DFT results

According to DD-PBE0 on HSE06 geometries, a Mg–C defect pair (Mg_Al–C_O) in α-alumina (charge 0, spin 1/2, about C1 symmetry, nucleus: Al with 5 O at 1.79 to 2.06 Å and 1 C at 2.00 Å, 2.0 Å from the atom with the most spin) (remark: the isotropic part lacks core polarization) has an a_iso(²⁷Al) of 15.1 MHz and an axial part b of the aluminum-27 hyperfine interaction (A∥ = A_iso + 2b) of 5.63 MHz.

According to HSE06 hybrid DFT, a Zr–Si defect pair (Zr_Al–Si_Al) in w-aluminum nitride (charge +1, spin 1/2, about C1 symmetry, nucleus: Al with 4 N at 1.88 to 1.90 Å, 3.28 Å from the atom with the most spin) (remark: the isotropic part lacks core polarization) has an a_iso(²⁷Al) of 8.93 MHz and an axial part b of the aluminum-27 hyperfine interaction (A∥ = A_iso + 2b) of 1.03 MHz.

According to DD-PBE0 on HSE06 geometries, a La–Al defect pair (La_Zr–Al_Hf) in ordered Hf0.5Zr0.5O2 (Pc) (polar orthorhombic phase, Hf and Zr in alternate (001) planes, charge -1, spin 1/2, about C1 symmetry, nucleus: Al with 5 O at 1.84 to 1.98 Å, part of the defect, 1.87 Å from the atom with the most spin) (remark: this charge is never the stable one; the isotropic part lacks core polarization) has an a_iso(²⁷Al) of -9.85 MHz and an axial part b of the aluminum-27 hyperfine interaction (A∥ = A_iso + 2b) of 1.02 MHz.

At the PBEsol on HSE06 geometries level, a N–Al defect pair (N_O–Al_Zr) in m-zirconia (charge +1, spin 1/2, on the O site with 3 Zr at a mean 2.09 Å, about C1 symmetry, nucleus: Al with 4 O at 1.79 to 2.08 Å and 1 N at 1.93 Å, part of the defect, 1.93 Å from the atom with the most spin) (remark: this charge is never the stable one; the isotropic part lacks core polarization) shows an a_iso(²⁷Al) of -25.9 MHz and an axial part b of the aluminum-27 hyperfine interaction (A∥ = A_iso + 2b) of 0.79 MHz.

According to r2SCAN on HSE06 geometries, Al on Si's site next to Mg on Si's site in β-Si3N4 (P63/m) (charge 0, spin 1/2, about C1 symmetry, nucleus: Al with 4 N at 1.79 to 1.96 Å, part of the defect, 4.65 Å from the atom with the most spin) (remark: the isotropic part lacks core polarization) has an a_iso(²⁷Al) of -1.38 MHz and an axial part b of the aluminum-27 hyperfine interaction (A∥ = A_iso + 2b) of 0.15 MHz.

According to PBEsol on HSE06 geometries, Al on C's site next to a vacancy of C in C (Fd-3m) (charge -2, spin 1/2, about C2h symmetry, nucleus: Al with 6 C at 2.00 to 2.02 Å, part of the defect, 2.02 Å from the atom with the most spin) (remark: not a gapped ground state in this method; the isotropic part lacks core polarization) has an a_iso(²⁷Al) of -32.8 MHz and an axial part b of the aluminum-27 hyperfine interaction (A∥ = A_iso + 2b) of 1.05 MHz.

According to DD-PBE0 on HSE06 geometries, a N–Al defect pair (N_O–Al_Ge) in α-quartz germanium dioxide (P3121) (charge +1, spin 1/2, about C1 symmetry, nucleus: Al with 3 O at 1.68 to 1.89 Å and 1 N at 1.94 Å, part of the defect, 1.94 Å from the atom with the most spin) (remark: the isotropic part lacks core polarization) has an a_iso(²⁷Al) of -21.4 MHz and an axial part b of the aluminum-27 hyperfine interaction (A∥ = A_iso + 2b) of 1.65 MHz.